According to r2SCAN+rVV10, an unsupported 8-cation-layer (110) slab cleaved from ferroelectric o-ZrO2 (Pca21) (polar axis [001], H2O-covered surfaces (4 H2O/37 Å² each)) (remark: not checked against measurements) has a layer-resolved ECoN averaged over both slab faces, cation layer 1 from the surface of 6.7, a layer-resolved ECoN averaged over both slab faces, cation layer 2 from the surface of 6.5, a layer-resolved ECoN averaged over both slab faces, cation layer 3 from the surface of 6.7 and a layer-resolved ECoN averaged over both slab faces, cation layer 4 from the surface of 6.7.
At the r2SCAN+rVV10 level, a free-standing (201) slab of antipolar orthorhombic (Pbca) HfO2 with 7 cation layers (pristine surface, indexed using lattice parameters 10.0, 5.2 and 5.0 Å) (remark: not checked against measurements) shows a layer-resolved ECoN averaged over both slab faces, cation layer 1 from the surface of 4.8, a layer-resolved ECoN averaged over both slab faces, cation layer 2 from the surface of 6.5, a layer-resolved ECoN averaged over both slab faces, cation layer 3 from the surface of 6.9 and a layer-resolved ECoN averaged over both slab faces, cation layer 4 from the surface of 6.9.
At the r2SCAN+rVV10 level, an unsupported 6-cation-layer (001) slab cleaved from ferroelectric o-Hf0.5Zr0.5O2 (Pca21) (polarization along c, Hf and Zr on alternating planes, (1×2) surface cell of 53 Å² with 3 OH⁻ bound to the positive side and 3 H⁺ to the negative side) (remark: not checked against measurements) shows an effective coordination number in cation layer 1, counted from the positively polarized surface of 5.8, an effective coordination number in cation layer 2, counted from the positively polarized surface of 6.7, an effective coordination number in cation layer 3, counted from the positively polarized surface of 6.7, an effective coordination number in cation layer 4, counted from the positively polarized surface of 6.7, an effective coordination number in cation layer 5, counted from the positively polarized surface of 6.6 and an effective coordination number in cation layer 6, counted from the positively polarized surface of 5.8.